Task: estimate the optB88-vdW//r²SCAN+rVV10 result for the reaction Hf(NMe2)4 → C8H23HfN4* + H* (by C-H scission; Hf(NMe2)4 = tetrakis(dimethylamido)hafnium) at a full inhibitor layer of diethyl sulfide (bound by Et2S → C4H9S* + ½ H2; 2.7 per nm²) on bare Cu(111) (1.48 nm² cell) (remark: not checked against measurements; a product has no bond to the surface, and might desorb; the inhibitors move aside, over an unknown barrier).
Answer: reaction energy (from the separated reactants to the adsorbed products) 0.56 eV

Q: What does RPBE//r²SCAN+rVV10 give for the reaction O-BCl2* + NH3 → O-BCl(NH2)* + HCl (co-reactant's ligand exchange; following O-H* + BCl3 → O-BCl2* + HCl; the grafted B is bonded to one O of the surface) on alpha-cristobalite SiO₂ (101) surface, single silanol coverage 4.9 /nm² (surface cell area 1.63 nm²) (remark: not checked against measurements; other bonds change too)?
A: The reaction energy (from the separated reactants to the separated products) is -0.43 eV.

Task: estimate the optB88-vdW//rev-vdW-DF2 result for SiBr₂I(ads) → SiBrI(ads) + Br(ads) on Si-terminated C54-phase TiSi₂(111) (remark: not checked against measurements).
Answer: reaction energy (each species adsorbed separately) -0.01 eV

Q: What does r²SCAN+rVV10//rev-vdW-DF2 give for CO₂* → CO* + O* on Ru(0001) precovered with 5.9 O/nm² (1.02 nm² surface supercell) (remark: not checked against measurements)?
A: The reaction energy (each species adsorbed separately) is -0.82 eV.

Q: What does rev-vdW-DF2//r²SCAN+rVV10 give for the reaction O-H* + SiMe3(NMe2) → O-SiMe3* + HNMe2 (SiMe3(NMe2) = (dimethylamino)trimethylsilane) on amorphous InGaZnO4 with 6.9 OH per nm² (1.16 nm² cell) (remark: not checked against measurements; one patch of a glass that a learned potential made; the slab has a lower form)?
A: The reaction energy (from the separated reactants to the adsorbed products) is -1.30 eV, the reaction energy (from the separated reactants to the separated products) is -0.82 eV and the desorption energy of the gaseous product is 0.48 eV.

Task: estimate the optB88-vdW//r²SCAN+rVV10 result for the reaction Ru(tmm)(CO)3 → Ru(tmm)(CO)2* + CO (Ru(tmm)(CO)3 = tricarbonyl(trimethylenemethane)ruthenium) on amorphous HfO₂ surface with an OH density of 6.7 nm⁻² (1.19 nm² surface unit cell) (remark: not checked against measurements; one patch of a glass that a learned potential made).
Answer: reaction energy (from the separated reactants to the adsorbed products) 0.23 eV, reaction energy (from the separated reactants to the separated products) 0.62 eV and desorption energy of the gaseous product 0.39 eV

Task: estimate the RPBE//r²SCAN+rVV10 result for the etch step *WCl3 + *Cl → WCl4(g) (the W is an adatom, and takes Cl from the terrace) on W(110) with 5.3 Cl/nm² on the terrace (surface unit cell of 1.13 nm²) (remark: not checked against measurements; the open-shell product is less sure).
Answer: reaction energy (to the separated products) 2.81 eV and desorption energy of the gaseous product 2.28 eV

Q: What does r²SCAN+rVV10//rev-vdW-DF2 give for the surface reaction ScI₃(ads) + AlI₂(ads) → AlI₃(ads) + ScI₂(ads) on Al/Sc-terminated Al₃Sc(111) (remark: this method puts whole depositions too far uphill)?
A: The reaction energy (each species adsorbed separately) is 0.73 eV.

Task: estimate the rev-vdW-DF2 result for the reaction CH2CH* → CH2* + CH* on Mo(111) (remark: not checked against measurements).
Answer: reaction energy (each species adsorbed separately) -0.22 eV

Task: estimate the RPBE//rev-vdW-DF2 result for SiClF₂_ad → SiClF_ad + F_ad on PtSi (011) (Si-terminated, axes b < a < c) (remark: not checked against measurements).
Answer: reaction energy (each species adsorbed separately) -0.03 eV

Task: estimate the r²SCAN+rVV10 result for the reaction Zr-O + H2O → Zr-OH + H-O of one molecule with one Zr-O bond in ZrO₂ (amorphous) (averaged over 3 representative bonds) (remark: this method missed its lab check on reaction energies; a learned potential made the glass; the search is unsure in glasses with a metal; at some sites the attacked bond doesn't fully break).
Answer: reaction energy (from the free gas and the empty glass, negative if favourable) 0.13 eV

Q: What does rev-vdW-DF2 give for splitting of Al(CH₃)BrCl* into AlBrCl* and CH₃* on Al-terminated γ-TiAl(110) (remark: this method puts whole depositions too far uphill)?
A: The reaction energy (each species adsorbed separately) is 0.30 eV.